Ta2MoGe2Si4 in C2, (001) surface, 13.2 Å film
functional: HSE06 hybrid DFT
theoretical band gap: 0.00 eV

NiRe2O8 in P-3m1, neutral Ni-on-Re antisite, 33-atom cell
functional: r2SCAN meta-GGA
net spin moment of the cell: 7 μB
largest spin moment on one atom: 1.703 μB

SnVS<sub>2</sub>Se<sub>2</sub> in P-3m1
functional: r2SCAN+rVV10
lattice constant a: 3.555 Å
lattice constant c: 12.05 Å

BaS3 in Aea2, Se substituting for S (5-fold site), 1 in 24
functional: HSE06 hybrid DFT
lattice constant a: 7.113 Å
lattice constant b: 8.522 Å
lattice constant c: 7.666 Å
mean distance from the doped site to its 2 nearest neighbours: 2.209 Å
change in volume per atom: 0.488 %

Sn<sub>2</sub>CdPb<sub>3</sub>S<sub>6</sub> in P-1, neutral vacant Pb site (VPb) (site 2 of 2), 36 atoms/cell
functional: HSE06 hybrid DFT
theoretical widest gap near the Fermi level: 0.649 eV
theoretical gap between filled and empty levels: 0.649 eV

AlCrTaC(11-20) in P-6m2, thickness t = 6.0 Å
functional: HSE12s
density of states within about 0.2 eV of the Fermi level: 0.384 states/eV per atom
spin polarisation near the Fermi level: 2.66 %
largest spin moment on one atom: 3.068 μB

VAu3 in P63/mmc, (0001) surface, 9.2 Å film
functional: DFT (PBEsol)
remark: not the ground state
density of states within about 0.2 eV of the Fermi level: 1.119 states/eV per atom
spin polarisation near the Fermi level: 65.21 %
largest spin moment on one atom: 2.390 μB

Mo<sub>2</sub>ZrSe<sub>4</sub>Te<sub>2</sub> in Cm, 2D sheet, 1 ML
functional: r2SCAN meta-GGA
remark: doubtful: the gap is so narrow that the bands may be crossed or inverted
theoretical band gap: 0.14 eV

Tl2Te3 in C2/c, (010) surface, 6.5 Å film
functional: r2SCAN meta-GGA
electron affinity: 3.76 eV

Au<sub>3</sub>Te<sub>6</sub>Br<sub>2</sub>Cl in P1
functional: r2SCAN+D3(BJ)
formation energy: -0.29 eV/atom

In<sub>2</sub>Cd<sub>3</sub>GeO<sub>8</sub> in Cm, neutral interstitial Li (Li<sub>i</sub>), 28 atoms/cell
functional: DFT (PBEsol)
largest shift of a host atom: 0.164 Å

Al<sub>5</sub>In<sub>2</sub>P<sub>4</sub>As<sub>3</sub> in R3m, neutral P-on-Al antisite (PAl) (site 1 of 5), pure-element reservoirs, 42-atom supercell
functional: HSE06 hybrid DFT
remark: doubtful: it includes the strain energy of another functional's geometry
formation energy: 3.35 eV